crystal, case, theory, shortest La-N distance [Å]
gaseous La(NHMe)3⁺, "doublet, rearranged, cation of: tris(methylamido)lanthanum", ωB97X-D3(BJ), 2.219